Crystal & Space group & Method & Remark & Heat of formation [eV per atom] & experiment \\
\hline
Zn$_2$Si & Fm-3m & DFT-PBEsol & - & 0.11 & - \\
DySBr & Pmmn & r2SCAN+D3(BJ) & - & -2.39 & - \\
V$_6$CN$_2$ & P312 & DFT-r2SCAN & - & -0.95 & - \\
KHI$_2$ & R-3m & vdW-DF2 & doubtful: it relaxed to a cell whose proportions differ from the given one's by over 8% & -1.02 & - \\
MgCo2P2 & I4/mmm & DFT-PBEsol & - & -0.71 & - \\
ordered Zn$_{0.25}$Hg$_{0.75}$Te$_{0.25}$Se$_{0.75}$ & Cm & DFT-r2SCAN & - & -0.36 & - \\
LiTiRhPb & F-43m & BLYP & - & -0.40 & - \\
BeHg$_3$S$_2$Te$_2$ & R3m & DFT-r2SCAN & - & -0.28 & - \\
MgVPO$_2$F$_8$ & Cm & HSE06+D3(BJ) & - & -2.76 & - \\
Pt3Si & C2/m & DFT-HSE06 & - & -0.66 & Pt3Si (phase not stated): formation enthalpy -211 kJ/mol (298 K) \\
La$_2$Ag$_2$SiGa & P3m1 & DFT-r2SCAN & - & -0.55 & - \\
HfTa$_3$In$_8$ & I4/mmm & MACE-MPA-0 (machine-learned potential) & - & 0.09 & - \\